Calculated properties

the reaction Ru(acac)3* → Ru(acac)2* + acac* on Ru(0001) precovered with 1.3 acac per nm², 1.59 nm² cell, acac: acetylacetonate by r2SCAN+rVV10//rev-vdW-DF2 (remark: the same calculation in rev-vdW-DF2 missed its lab check on clean surfaces' barriers; the barrier may be too high, as the path starts above the reactants' lowest state; DFT didn't follow the whole path) -> reaction barrier measured from the adsorbed reactant 0.82 eV